Simulation summary

r²SCAN gives Zr at the Σ13 (431)[-111] symmetric tilt grain boundary in fcc Cu (one solute atom per 0.98 nm²) (remark: not checked against measurements) a segregation energy to the free surface, referenced to a substitutional solute in bulk Cu, without solute migration to another surface site after cleavage (negative favours segregation) of -0.51 eV.